1. tetragonal GaNbO4 in I-4m2, no. 119: DFT (PBEsol) (remark: without LO-TO splitting) top optical phonon 665 cm-1